DFT results

[TASK] N dangling bond (backed by two Si) with added F near the interface of Si3N4 on the polar faces of GaN, 2.5 Å into amorphous Si3N4 from interface 2 (N face, (000-1), of GaN) (remark: one site in one model; one charge is only metastable; the glass itself may hold the carrier; a lower structure may be missing; the passivant doesn't stay bonded at the defect; the defect moves or rebonds away from this site; the same calculation in HSE06 missed its lab check): Et − Ev (+2/+1), GaN = 0.35 eV
[HISS] S on N's site with added H near the interface of SiO2 on the polar faces of GaN, 3.9 Å deep in GaN, interface 1, Ga-face (0001) GaN/SiO2 (remark: one site in one model; a metastable level in HSE06; the same calculation in HSE06 missed its lab check): Et − Ev (+2/+1), GaN = 3.79 eV, Et − Ev (+1/0), GaN = 2.40 eV
[TASK] O vacancy with 2 N in place of 2 O beside it near the interface of Al2SiO5 on GaN(0001), 0.8 Å into amorphous Al2SiO5 from interface 1 (Ga face, (0001), of GaN) (remark: one site in one model; involves a charge at which two N have bonded as N2 or its anion; the defect moves or rebonds away from this site; includes a wider rearrangement of the stack; an unsure charge correction; its depth differs with its charge; the same calculation in HSE06 missed its lab check): Et − Ev (+3/0), GaN = 1.24 eV
[HISS] interstitial H near the pseudomorphic Al0.5Ga0.5N/GaN(0001) interface, 2.6 Å into the Al0.5Ga0.5N from interface 2, the N face, (000-1), of GaN against Al0.5Ga0.5N, bonded to 1 Ga + 1 N at charge +1, bonded to 1 Al + 2 Ga at charge -1 (remark: one site in one model; a metastable level in HSE06; the same calculation in HSE06 missed its lab check): Et − Ev (0/-1), GaN = 2.14 eV